First-principles data

Q: What does r2SCAN ΔSCF on r2SCAN+rVV10 geometries give for a surface Al atom (bonded to 3 N; 2.0 Å below the adsorbate-free surface's top heavy atom) beside reacted ZnEt2 (split into C2H5Zn (on F) and C2H5 (on Al)) on F-covered AlN(0001) (3 F per 4 topmost Al) (surface coverage 1.00 nm⁻²) (remark: its lab check passed, but had no case like this; the slab has an unscreened polarization field; other products may be lower; less sure, as electrons probably drifted into a level that the hole pulls down)?
A: The final-state term of ΔEB(Al 2p3/2) relative to the substrate peak is 0.17 eV.